Computed values

An ordered monolayer of the carboxylic acid C8H8O2 (R-COOH → RCOO* + ½ H2, R = benzyl) on bare Al(111) (4.84 molecules per nm², 2 per cell) was studied in rev-vdW-DF2 (remark: not checked against measurements), where its substrate work function before coating equals 4.24 eV.
An ordered monolayer of the alcohol C12H26O (R-OH → RO* + ½ H2, R = dodecyl) on bare Pt(111) (3.75 molecules per nm², 1 per cell) was studied in optB88-vdW on rev-vdW-DF2 geometries (remark: not checked against measurements; noisy by about 0.05 eV), where its substrate work function before coating equals 6.00 eV.
Within optB88-vdW on rev-vdW-DF2 geometries, an ordered monolayer of the amine C6H7N (R-NH2 → RNH2*, R = phenyl) on unmodified rhodium (111) (grafting density 3.22 molecules/nm², 1 per simulation cell) (remark: not checked against measurements; noisy by about 0.05 eV) is found to have a substrate work function before coating of 5.47 eV.
An ordered monolayer of the phosphonic acid C2H7O3P (R-PO(OH)2 → RPO3H* + ½ H2, R = ethyl) on unmodified nickel (111) (grafting density 3.85 molecules/nm², 1 per simulation cell) was studied in optB88-vdW on rev-vdW-DF2 geometries (remark: not checked against measurements; noisy by about 0.05 eV), where its substrate work function before coating equals 5.39 eV.
An ordered monolayer of the amine C8H19N (R-NH2 → RNH2*, R = octyl) on unmodified copper (110) (grafting density 5.58 molecules/nm², 1 per simulation cell) was studied in BEEF-vdW on rev-vdW-DF2 geometries (remark: not checked against measurements), where its substrate work function before coating equals 4.64 eV.
Within rev-vdW-DF2, an ordered monolayer of the thiol C12H10S (R-SH → RS* + ½ H2, R = biphenyl-4-yl) on unmodified iridium (111) (grafting density 4.49 molecules/nm², 2 per simulation cell) (remark: not checked against measurements) is found to have a substrate work function before coating of 5.79 eV.
An ordered monolayer of the phosphonic acid C7H9O3P (R-PO(OH)2 → RPO3H* + ½ H2, R = benzyl) on unmodified tantalum (110) (grafting density 3.72 molecules/nm², 2 per simulation cell) was studied in optB88-vdW on rev-vdW-DF2 geometries (remark: not checked against measurements; noisy by about 0.05 eV), where its substrate work function before coating equals 4.98 eV.
An ordered monolayer of the amine C6H7N (R-NH2 → RNH2*, R = phenyl) on bare Re(0001) (5.08 molecules per nm², 2 per cell) was studied in BEEF-vdW on rev-vdW-DF2 geometries (remark: not checked against measurements), where its substrate work function before coating equals 5.23 eV.
Within optB88-vdW on rev-vdW-DF2 geometries, an ordered monolayer of the amine C18H39N (R-NH2 → RNH2*, R = octadecyl) on unmodified titanium (0001) (grafting density 3.85 molecules/nm², 2 per simulation cell) (remark: not checked against measurements; r2SCAN+rVV10's magnetism here may be an artefact; noisy by about 0.05 eV) is found to have a substrate work function before coating of 4.58 eV.
Within rev-vdW-DF2, an ordered monolayer of the carboxylic acid C7H5F9O2 (R-COOH → RCOO* + ½ H2, R = 1H,1H,2H,2H-perfluorohexyl) on unmodified molybdenum (110) (grafting density 2.86 molecules/nm², 1 per simulation cell) (remark: not checked against measurements) is found to have a substrate work function before coating of 4.83 eV.
An ordered monolayer of the carboxylic acid C9H18O2 (R-COOH → RCOO* + ½ H2, R = octyl) on bare Nb(110) (3.72 molecules per nm², 2 per cell) was studied in optB88-vdW on rev-vdW-DF2 geometries (remark: not checked against measurements; noisy by about 0.05 eV), where its substrate work function before coating equals 4.70 eV.
An ordered monolayer of the phosphonic acid C11H26NO3P (R-PO(OH)2 → RPO3H* + ½ H2, R = 11-aminoundecyl) on unmodified cobalt (0001) (grafting density 3.81 molecules/nm², 1 per simulation cell) was studied in optB88-vdW on rev-vdW-DF2 geometries (remark: not checked against measurements; noisy by about 0.05 eV), where its substrate work function before coating equals 5.23 eV.
An ordered monolayer of the amine C4H11N (R-NH2 → RNH2*, R = butyl) on adsorbate-free W2N(001) (tetragonal, β-Mo2N prototype) (grafting density 5.46 molecules/nm², 1 per simulation cell) was studied in optB88-vdW on rev-vdW-DF2 geometries (remark: not checked against measurements; noisy by about 0.05 eV), where its substrate work function before coating equals 4.23 eV.
Within rev-vdW-DF2, an ordered monolayer of the amine C12H27N (R-NH2 → RNH2*, R = dodecyl) on unmodified gold (111) (grafting density 5.49 molecules/nm², 2 per simulation cell) (remark: not checked against measurements; without the herringbone reconstruction) is found to have a substrate work function before coating of 5.47 eV.
An ordered monolayer of the thiol C12H26S (R-SH → RS* + ½ H2, R = dodecyl) on bare Mo2N(001) in its β phase (grafting density 5.54 molecules/nm², 1 per simulation cell) was studied in r2SCAN+rVV10 on rev-vdW-DF2 geometries (remark: not checked against measurements; r2SCAN+rVV10's magnetism here may be an artefact), where its substrate work function before coating equals 3.81 eV.
Within BEEF-vdW on rev-vdW-DF2 geometries, an ordered monolayer of the thiol C12H10S (R-SH → RS* + ½ H2, R = biphenyl-4-yl) on bare RuAl(110) (3.19 molecules per nm², 2 per cell) (remark: not checked against measurements; r2SCAN+rVV10's magnetism here may be an artefact) is found to have a substrate work function before coating of 4.91 eV.